Simulation summary

With r2SCAN+rVV10, we obtain for WMoTe3Se [P3m1] (calculated at 300 K) a κ_ph of 21 W m⁻¹ K⁻¹, an isotope-pure lattice thermal conductivity (LTC) of 22 W m⁻¹ K⁻¹, a lattice contribution to the thermal conductivity with 100 nm grains of 9.6 W m⁻¹ K⁻¹, a phonon thermal diffusivity D_ph of 13 mm²/s, a heat capacity at constant volume (C_v) of 1.61 MJ/(m³ K) and a heat-capacity-weighted relative anharmonic linewidth (% of phonon frequency) of 0.34.
With r²SCAN, we obtain for BaSbF5 [Pbcm] (calculated at 300 K) a κ_ph of 0.86 W m⁻¹ K⁻¹, an isotope-pure lattice thermal conductivity (LTC) of 0.86 W m⁻¹ K⁻¹, a lattice contribution to the thermal conductivity with 100 nm grains of 0.78 W m⁻¹ K⁻¹, a phonon thermal diffusivity D_ph of 0.41 mm²/s, a heat capacity at constant volume (C_v) of 2.10 MJ/(m³ K) and a heat-capacity-weighted relative anharmonic linewidth (% of phonon frequency) of 6.9.
With r²SCAN, we obtain for RuN2 [Pnnm] (at 600 K) (remark: metallic, and in good metals electrons carry most of the heat; by r2SCAN, their part is 23 W/(m K) at 300 K; the lattice part leaves out scattering by electrons, so may be too high) a κ_ph of 13 W m⁻¹ K⁻¹, an isotope-pure lattice thermal conductivity (LTC) of 13 W m⁻¹ K⁻¹, a lattice contribution to the thermal conductivity with 100 nm grains of 9.7 W m⁻¹ K⁻¹, a phonon thermal diffusivity D_ph of 3.2 mm²/s, a heat capacity at constant volume (C_v) of 4.07 MJ/(m³ K) and a heat-capacity-weighted relative anharmonic linewidth (% of phonon frequency) of 3.4.
With r2SCAN+rVV10, we obtain for TiF4 [C2/c] (calculated at 300 K) a κ_ph of 1.5 W m⁻¹ K⁻¹, an isotope-pure lattice thermal conductivity (LTC) of 1.5 W m⁻¹ K⁻¹, a lattice contribution to the thermal conductivity with 100 nm grains of 1.4 W m⁻¹ K⁻¹, a phonon thermal diffusivity D_ph of 0.60 mm²/s, a heat capacity at constant volume (C_v) of 2.55 MJ/(m³ K) and a heat-capacity-weighted relative anharmonic linewidth (% of phonon frequency) of 5.3.
Calculations on MgHfIrAl [F-43m] (calculated at 300 K) with r²SCAN yield a κ_ph of 8.8 W m⁻¹ K⁻¹, an isotope-pure lattice thermal conductivity (LTC) of 8.9 W m⁻¹ K⁻¹, a lattice contribution to the thermal conductivity with 100 nm grains of 5.9 W m⁻¹ K⁻¹, a phonon thermal diffusivity D_ph of 3.8 mm²/s, a heat capacity at constant volume (C_v) of 2.31 MJ/(m³ K) and a heat-capacity-weighted relative anharmonic linewidth (% of phonon frequency) of 0.95.
Calculations on Zn2GeO4 [R-3] (calculated at 600 K) with r²SCAN yield an a-axis phonon thermal conductivity κ_ph of 2.0 W m⁻¹ K⁻¹, a b-direction phonon thermal conductivity k_ph of 2.0 W m⁻¹ K⁻¹ and a κ_L along c of 3.5 W m⁻¹ K⁻¹.
Calculations on Ba3NiRu2O9 [P6_3/mmc] (calculated at 300 K) with r2SCAN+U yield a κ_ph of 3.8 W m⁻¹ K⁻¹, an isotope-pure lattice thermal conductivity (LTC) of 3.8 W m⁻¹ K⁻¹, a lattice contribution to the thermal conductivity with 100 nm grains of 2.8 W m⁻¹ K⁻¹, a phonon thermal diffusivity D_ph of 1.5 mm²/s, a heat capacity at constant volume (C_v) of 2.49 MJ/(m³ K) and a heat-capacity-weighted relative anharmonic linewidth (% of phonon frequency) of 1.8.
Calculations on MgCo3MnO8 [C2] (calculated at 300 K) with r2SCAN+U yield an a-axis phonon thermal conductivity κ_ph of 33 W m⁻¹ K⁻¹, a b-direction phonon thermal conductivity k_ph of 34 W m⁻¹ K⁻¹ and a κ_L along c of 19 W m⁻¹ K⁻¹.
Calculations on calcite-type InBO3 (calculated at 300 K) with r²SCAN yield a κ_ph of 17 W m⁻¹ K⁻¹, an isotope-pure lattice thermal conductivity (LTC) of 17 W m⁻¹ K⁻¹, a lattice contribution to the thermal conductivity with 100 nm grains of 9.7 W m⁻¹ K⁻¹, a phonon thermal diffusivity D_ph of 6.7 mm²/s, a heat capacity at constant volume (C_v) of 2.51 MJ/(m³ K) and a heat-capacity-weighted relative anharmonic linewidth (% of phonon frequency) of 1.1.
With r2SCAN+U, we obtain for MnSc2VO6 [P1] (at 600 K) an a-axis phonon thermal conductivity κ_ph of 4.1 W m⁻¹ K⁻¹, a b-direction phonon thermal conductivity k_ph of 3.9 W m⁻¹ K⁻¹ and a κ_L along c of 3.8 W m⁻¹ K⁻¹.
Calculations on Na2GeS3 [P21/c] (at 300 K) with r²SCAN yield an a-axis phonon thermal conductivity κ_ph of 1.0 W m⁻¹ K⁻¹, a b-direction phonon thermal conductivity k_ph of 0.78 W m⁻¹ K⁻¹ and a κ_L along c of 1.2 W m⁻¹ K⁻¹.
Calculations on MgZn2WN4 [I-42m] (calculated at 300 K) with r²SCAN yield an a-axis phonon thermal conductivity κ_ph of 37 W m⁻¹ K⁻¹, a b-direction phonon thermal conductivity k_ph of 37 W m⁻¹ K⁻¹ and a κ_L along c of 41 W m⁻¹ K⁻¹.